Simulation summary

| compound | symmetry | theory | E_form [eV/atom] |
|---|---|---|---|
| tetragonal Y3Pt4Si4 | P-4m2, No. 115 | r²SCAN | -1.20 |